DFT results

Calculations on the vacancy paired with O at an interstitial site in germanium (spin state with total moment 0 μB for defect charge 0 and 1 μB for defect charge -1) with HISS (remark: such values missed their lab check) yield a vertical transition energy for radiative electron capture, initial charge state 0 of 0.50 eV, a vertical absorption energy for exciting an electron from the defect at charge -1 to the conduction band of 0.75 eV, a vertical photoluminescence energy for hole capture at charge -1 of 0.31 eV and an E_abs for hole photoemission to the valence band from q = 0 (vertical) of 0.56 eV. Calculations on a Si monovacancy paired with H at an interstitial site in α-quartz silicon dioxide (overall spin moment 1 μB when the defect charge is 0, 0 μB when it is -1, metastable arrangement when it is -1) with HISS (remark: such values missed their lab check) yield a vertical transition energy for radiative electron capture, initial charge state 0 of 1.93 eV, a vertical absorption energy for exciting an electron from the defect at charge -1 to the conduction band of 6.61 eV, a vertical photoluminescence energy for hole capture at charge -1 of 2.36 eV and an E_abs for hole photoemission to the valence band from q = 0 (vertical) of 7.04 eV. Calculations on As on N's site next to interstitial N in wurtzite GaN (P63mc) (net spin 0 μB at charge +1 and 1 μB at charge 0, in a metastable form at charge +1) with DD-r²SCAN (remark: the pair isn't bound at some charges; such values missed their lab check) yield a vertical transition energy for radiative electron capture, initial charge state +1 of 1.58 eV, a vertical absorption energy for exciting an electron from the defect at charge 0 to the conduction band of 2.54 eV, a vertical photoluminescence energy for hole capture at charge 0 of 1.15 eV and an E_abs for hole photoemission to the valence band from q = +1 (vertical) of 2.11 eV. With DD-r²SCAN, we obtain for Mg on the Si site paired with a Si antisite on the C site in 4H-silicon carbide (on the hexagonal site of Si and the quasi-cubic site of C, magnetic moment 1 μB at charge +1 and 0 μB at charge 0, metastable configuration at charge 0) (remark: it has rearranged away from the named sites; one charge is never the lowest (negative U); such values missed their lab check) a vertical transition energy for radiative electron capture, initial charge state +1 of 1.77 eV, a vertical absorption energy for exciting an electron from the defect at charge 0 to the conduction band of 3.04 eV, a vertical photoluminescence energy for hole capture at charge 0 of 0.47 eV and an E_abs for hole photoemission to the valence band from q = +1 (vertical) of 1.73 eV. With DD-r²SCAN, we obtain for Pb on the Ga site in beta-gallia (C2/m) (at the Ga site with 6 O neighbors (average distance 2.00 Å), spin moment 0 μB in the +1 charge state and 1 μB in the 0 charge state) (remark: one charge is never the lowest (negative U); the host also self-traps holes; such values missed their lab check) a vertical photoluminescence energy for hole capture at charge 0 of 2.79 eV. Calculations on Au on the Hf site in ordered Hf₀.₅Zr₀.₅O₂ (Pc) (spin state with total moment 1 μB for defect charge -2 and 0 μB for defect charge -3) with HISS (remark: it has rearranged away from the named sites; the host also self-traps holes; such values missed their lab check) yield a vertical photoluminescence energy for hole capture at charge -3 of 2.13 eV and an E_abs for hole photoemission to the valence band from q = -2 (vertical) of 5.57 eV. Calculations on C on the N site paired with a N monovacancy in beta-silicon nitride (3-fold Si-coordinated N site (mean distance 1.73 Å) and 3-fold Si-coordinated N site (mean distance 1.74 Å), total magnetic moment 0 μB for q = 0 and 1 μB for q = -1) with r²SCAN (remark: such energies were too low in their lab check) yield a vertical transition energy for radiative electron capture, initial charge state 0 of 0.64 eV, a vertical absorption energy for exciting an electron from the defect at charge -1 to the conduction band of 3.20 eV, a vertical photoluminescence energy for hole capture at charge -1 of 1.79 eV and an E_abs for hole photoemission to the valence band from q = 0 (vertical) of 4.35 eV. Calculations on Al on the Hf site paired with an O monovacancy in monoclinic hafnium dioxide (at the O site with 3 Hf neighbors (average distance 2.08 Å), spin moment 0 μB in the +1 charge state and 1 μB in the 0 charge state) with HSE06 (remark: such energies were too low in their lab check) yield a vertical transition energy for radiative electron capture, initial charge state +1 of 0.29 eV and a vertical absorption energy for exciting an electron from the defect at charge 0 to the conduction band of 2.62 eV. With HISS, we obtain for Mo on the Al site in α-aluminium oxide (spin state with total moment 0 μB for defect charge +3 and 1 μB for defect charge +2) (remark: such values missed their lab check) a vertical transition energy for radiative electron capture, initial charge state +3 of 6.42 eV, a vertical absorption energy for exciting an electron from the defect at charge +2 to the conduction band of 9.05 eV, a vertical photoluminescence energy for hole capture at charge +2 of 0.40 eV and an E_abs for hole photoemission to the valence band from q = +3 (vertical) of 3.02 eV. Calculations on Co on Zn's site in zinc-blende ZnS (F-43m) (net spin 3 μB at charge 0 and 2 μB at charge -1) with r²SCAN (remark: such energies were too low in their lab check) yield a vertical transition energy for radiative electron capture, initial charge state 0 of 0.16 eV, a vertical absorption energy for exciting an electron from the defect at charge -1 to the conduction band of 0.68 eV, a vertical photoluminescence energy for hole capture at charge -1 of 2.03 eV and an E_abs for hole photoemission to the valence band from q = 0 (vertical) of 2.55 eV. Calculations on a Ga antisite on the P site in gallium(III) phosphide (spin state with total moment 2 μB for defect charge 0 and 1 μB for defect charge -1) with HSE06 (remark: the spin is unsure; such energies were too low in their lab check) yield a vertical transition energy for radiative electron capture, initial charge state 0 of 1.11 eV, a vertical absorption energy for exciting an electron from the defect at charge -1 to the conduction band of 1.66 eV, a vertical photoluminescence energy for hole capture at charge -1 of 0.60 eV and an E_abs for hole photoemission to the valence band from q = 0 (vertical) of 1.15 eV. Calculations on Cr on the La site in hexagonal lanthanum(III) oxide (P3̄m1) (overall spin moment 4 μB when the defect charge is -1, 5 μB when it is -2, metastable arrangement when it is -1) with r²SCAN (remark: one charge is never the lowest (negative U); the spin is unsure; the host also self-traps holes; such energies were too low in their lab check) yield a vertical photoluminescence energy for hole capture at charge -2 of 2.54 eV.